Simulation summary

| Formula | Space group | Case | Method | Remark | Result |
|---|---|---|---|---|---|
| ordered W$_{0.5}$Mo$_{0.5}$Se$_2$ | Cmm2 | - | r2SCAN+rVV10 | - | cell volume per atom 21.1 Å^3/atom |
| Mg3BN3 | P4/mmm | +1.5% biaxial strain in the (100) plane, other dimensions held | r2SCAN | without LO-TO splitting | highest-frequency Γ mode without LO–TO splitting 1751 1/cm |
| ZnCu$_7$ intermetallic | Fm$\bar{3}$m | - | LDA | - | DOS near E$_F$ (about ±0.2 eV) 0.307 states/eV per atom |
| SrO | P63/mmc | - | MS0 | - | directionally averaged hole effective mass (harmonic mean) 0.863 m₀; median ħω of optical transitions 9.001 eV |
| Ag$_2$HfSeO$_6$ | Fm$\bar{3}$m | - | r2SCAN | - | average electron effective mass 0.47 m₀ |
| NbZn$_2$Co intermetallic | P4/mmm | - | HSE06 | - | DOS near E$_F$ (about ±0.2 eV) 0.524 states/eV per atom; Fermi-surface average of v$_F$ 5.741 10⁵ m/s |
| RuCo2IrRh2Al6 | Pmm2 | - | PET-OMat-S (machine-learned potential) | - | lowest zone-center optical phonon frequency (negative if imaginary) 107.5 1/cm |
| TiMn$_2$Al intermetallic | P4/mmm | - | LDA | - | net magnetic moment μ 0.72 μB per atom |
| LaAg$_2$Ga$_2$ intermetallic | I4/mmm | - | BEEF-vdW | - | formation enthalpy -0.39 eV per atom |
| hafnium nickel aluminum arsenide Hf$_2$Ni$_2$AlAs | I$\bar{4}$2d | +2% axial strain in the [001] direction | DD-r2SCANH | - | calculated minimum direct band gap 0.828 eV |
| Zr4GaSiC2 | P-6m2 | - | BEEF-vdW | - | DOS near E$_F$ (about ±0.2 eV) 0.362 states/eV per atom |
| lead zinc tungsten oxide Pb$_2$ZnWO$_6$ | I4/m | 6 GPa | PBEsol | - | calculated minimum direct band gap 2.468 eV |
| SnSeTe | I212121 | on the lattice of GeSeTe | HSE06 | - | calculated minimum direct band gap 1.653 eV |
| C$_4$H$_{20}$Cl$_6$Ir$_2$O$_6$ | P$\bar{1}$ | +1.5% axial strain in the [100] direction | r2SCAN+D3(BJ) | doubtful | directionally averaged hole effective mass (harmonic mean) 7.671 m₀ |
| CaSc$_2$Zn$_6$ intermetallic | P6/mmm | - | PBEsol | - | DOS near E$_F$ (about ±0.2 eV) 0.615 states/eV per atom |
| ScWNi intermetallic | Imma | - | PBEsol | - | formation enthalpy -0.10 eV per atom |